Calculated properties

Within LAK on r²SCAN geometries, an O atom (bonded to 1 In, 2 Ga and 1 Zn; 3.18 Å from the defect) at two interstitial H from a split H2 (charge 0; as one H on metal and a hydroxyl; the metals nearest to either H are Zn at 1.7 Å, Zn at 1.8 Å, Ga at 2.3 Å, Zn at 2.5 Å and In at 2.7 Å) in non-crystalline In–Ga–Zn oxide with [In]:[Ga]:[Zn] = 1:3:6 (remark: such values missed their lab check; a learned potential made the glass) is found to have a ¹⁷O NMR quadrupolar coupling parameter C_Q of -2.06 MHz.
Within PBEsol ΔSCF on r²SCAN+rVV10 geometries, an O atom (in CO2; bonded to C) of reacted CO2 (inserted into a surface Si-Si bond) on NH₂/H-terminated Si(100)-(2×1) (one of each per dimer, all NH₂ on the same side of the dimer row) (coverage = 0.85/nm2) (remark: not checked against measurements; other products may be lower; less sure, as electrons probably drifted into a level that the hole pulls down) is found to have an O 1s core-electron binding energy shift (ΔCEBE) relative to O bound to C in an isolated CO₂ molecule of -6.14 eV.
Within RPBE, Ti replacing W at the (103)[010] STGB in C11b WSi₂ (solute coverage of one atom per 1.00 nm²) (remark: not checked against measurements) is found to have a segregation energy at the most stable site, relative to a substitutional site in bulk WSi₂ (negative = favorable segregation) of -0.28 eV.
Within HSE06, Mg in an interstitial position in zircon-type ZrSiO₄ (remark: the carriers may be the host's own; a lower state may be missing; a charge may not be stable; this method missed its lab check on levels) is found to have a photoluminescence linewidth at 300 K for recombination of a valence-band hole with the defect in charge state +1 of 0.72 eV.
Within r2SCAN, C diffusion along the coincidence interface of Rh(111) with TiN(001) (16:11 heterointerface supercell, azimuthal angle 4.3°, misfit strain of 2.4% and -0.8% accommodated in TiN) (remark: this method missed its lab check; an idealized interface) is found to have a segregation energy relative to the most stable site in bulk Rh (negative = favourable) of -0.66 eV.
A Zn atom (bonded to 4 O; to 5 O without the defect; 3.76 Å from the defect) at interstitial H (charge -1; as H on metal; nearest metals Zn at 1.6 Å, Zn at 1.7 Å, Zn at 2.0 Å, Zn at 2.6 Å and Zn at 3.4 Å) in amorphous ternary oxide containing indium and zinc in a mole ratio of 1 to 3 was studied in HSE06 on r²SCAN geometries (remark: such values missed their lab check; a learned potential made the glass; usually not the lowest form at this charge), where its C_Q (e²qQ/h) of ⁶⁷Zn equals -19.6 MHz.
interstitial H in a non-crystalline In-Ga-Zn mixed oxide (In:Ga:Zn = 3:2:1 by moles of metal) (simulation cell of 174 atoms, sample ID 1) was studied in DD-PBE0 (remark: a learned potential made the glass; the activation energy is too high, to judge by measurements), where its Em (long-range, from the deepest site), q = +1 equals 1.21 eV.
The Mg–C complex (Mg_Hf–C_O) in monoclinic hafnium oxide (charge -1, spin 1/2, on the O site with 3 Hf at a mean 2.08 Å, about C1 symmetry, nucleus: Hf with 7 O at 2.03 to 2.23 Å, 3.08 Å from the atom with the most spin) was studied in r²SCAN on HSE06 geometries (remark: this charge is never the stable one), where its net unpaired spin inside the atomic Voronoi polyhedron equals 0.015 electrons.
Within HSE06 at r²SCAN's lattice, the Li–B complex (Liᵢ–B_Ga) in wurtzite gallium nitride (P6₃mc, no. 186) (charge +1, Cs symmetry, local vibrational mode: the 2nd highest of 9) (remark: may lie within the host's longitudinal optical band) is found to have a harmonic vibrational wavenumber of 782 cm-1.
An In atom (neighbours O at 2.06, 2.15, 2.18 and 2.32 Å; H at 1.81 Å; nearest metal Zn at 3.10 Å; 1.81 Å from the defect) at an O vacancy with one H 2.5 Å away (charge -1; as H on metal; the missing O was bonded to 3 In; the metals nearest to the vacant site are In at 1.9 Å, In at 2.2 Å, In at 2.4 Å, In at 2.5 Å and Ga at 3.6 Å) in non-crystalline In–Ga–Zn oxide with [In]:[Ga]:[Zn] = 5:1:6 was studied in r2SCAN (remark: not checked against measurements; a learned potential made the glass; it may ionize in a larger cell; metals trap two of the electrons, and in HSE06 such forms are almost never as stable as charge +1; includes a lasting rearrangement of the glass; without the cell's charged background, about 0.2 eV higher per unit of positive charge; with the core hole its sign may differ), where its In 1s XPS binding energy shift (initial-state approximation) referenced to the mean of all In sites in the defect-free film equals 0.51 eV and its defect-induced initial-state shift in the In 1s binding energy of the same atom equals 0.56 eV.
the reaction CHCHCHC* → CCHCHC* + H* on Mo/Si-terminated tetragonal MoSi2(110) was studied in optB88-vdW//rev-vdW-DF2 (remark: the same calculation in rev-vdW-DF2 missed its lab check), where its forward activation barrier from the adsorbed reactant equals 0.85 eV.
The reaction O-H* + SbI3 → O-SbI2* + HI (first ligand exchange) on α-cristobalite SiO₂(101) with 4.9 single Si-OH groups per nm² (1.63 nm² surface cell) was studied in r²SCAN+rVV10, where its ZPE contribution to the surface reaction barrier Ea, referenced to the adsorbed reactant equals -0.13 eV, its ΔZPE of the transition state relative to the separated reactants equals -0.13 eV, its zero-point vibrational contribution to ΔE_ads in the pre-reaction state equals 0.00 eV and its zero-point vibrational energy (ZPVE) correction to the reaction energy between separated reactants and separated products equals -0.15 eV.
Si dangling bond with two Si and one O back bonds near the Si(001)/HfSiO₄ interface (0.6 Å into the Si from interface 2, the lower (001) face of Si against HfSiO4, total charge 0, reaction: Si-H → H in one of that atom's back bonds) was studied in HISS + transition-state theory with a kT/h prefactor (remark: one path at one site in one model; the same calculation in HSE06 missed its lab check), where its log10 of the ZPE-corrected forward rate constant in s⁻¹ at 125 °C equals -15.6, its log10 of the ZPE-corrected forward rate constant in s⁻¹ at 400 °C equals -3.7, its log10 of the ZPE-corrected reverse rate constant in s⁻¹ at 125 °C equals 11.0 and its log10 of the ZPE-corrected reverse rate constant in s⁻¹ at 400 °C equals 12.0.
Al on La's site next to Si on La's site in hexagonal La2O3 (P-3m1) (charge -1, C1 symmetry, local vibrational mode: the 2nd highest of 7, mainly a stretch of O-Si) was studied in r2SCAN (remark: its lab check passed, but had no case like this; the structure may be metastable in r2SCAN), where its harmonic vibrational wavenumber equals 701 cm-1 and its harmonic frequency with the defect's ²⁸Si replaced by ³⁰Si equals 693 cm-1.
A freestanding 3.66 nm thick membrane with (001) surface orientation, made of tetragonal zirconium trialuminide (I4/mmm, no. 139) (25-atomic-layer D023 slab, both terminations Al, each cut 2.14 Å above the adjacent Al/Zr layer below it, 300 K, in-plane current along [010]) was studied in r2SCAN (remark: not checked against measurements), where its Sharvin conductance per unit width equals 21.3 G₀/nm, its ballistic conductance per unit area equals 0.451 ×10¹⁵ S/m², its ballistic conductance per area normalized to the bulk value equals 1.04 and its (σ/τ)/(σ/τ)_bulk at equal constant τ equals 0.955.
In (isolated adatom) on ZrO₂ (monoclinic, bare (-111) face) was studied in transition-state theory on rev-vdW-DF2 with r²SCAN+rVV10's prefactor (remark: the same calculation in r2SCAN+rVV10 missed its lab check on barriers), where its rate constant k_hop(25 °C) per path, second easiest direction equals 1.2e+06 s⁻¹, its rate constant k_hop(100 °C) per path, second easiest direction equals 2.4e+07 s⁻¹, its rate constant k_hop(250 °C) per path, second easiest direction equals 7.5e+08 s⁻¹ and its rate constant k_hop(400 °C) per path, second easiest direction equals 5e+09 s⁻¹.